Computed values

HSE06-D3(BJ)//r2SCAN+rVV10 gives the reaction OH* + benzotriazole → C6H4N3* + H2O on methylated amorphous SiO2 (a model of SiOCH), with 2.8 Si-CH3 and 1.4 OH per nm² (1.45 nm² cell) (remark: not checked against measurements; one patch of a glass that a learned potential made; the slab may have a lower form) a reaction energy to the adsorbed products, relative to the separated reactants of -0.01 eV, a ΔEr for non-interacting reactants going to non-interacting products of 0.25 eV and an E_des of the gaseous product of 0.26 eV.
DD-PBE0 on HSE06 geometries predicts that interstitial N in monoclinic HfO2 in P21/c (charge +2, spin 1/2, about C1 symmetry, nucleus: O with 1 N at 1.35 Å and 3 Hf at 2.21 to 2.43 Å, 1.35 Å from the atom with the most spin) has an isotropic ¹⁷O hyperfine constant A_iso of -16.0 MHz, an anisotropic ¹⁷O hyperfine coupling constant b (A∥ = a + 2b) of -26.4 MHz, a ¹⁷O nuclear quadrupole coupling e²Qq/h of -11.4 MHz and an atomic spin population (Voronoi partitioning) of 0.139 electrons.
RPBE//rev-vdW-DF2 predicts that MoOCl₄* → MoOCl₃* + Cl* on Mo(110) already carrying 10.7 × 10¹⁴ Si adatoms/cm² (1.12 nm² cell) has an ETS relative to the gas-phase reactant of -1.04 eV.
LAK on r2SCAN geometries predicts that an O atom (bonded to 1 In and 2 Ga at 1.80 to 2.24 Å) in a-InGaZnO₄ (cooling rate 270 K/ps) (defect-free, quenched sample 2) (remark: such values missed their lab check; a learned potential made the glass) has a ¹⁷O quadrupolar coupling constant C_Q of 4.77 MHz.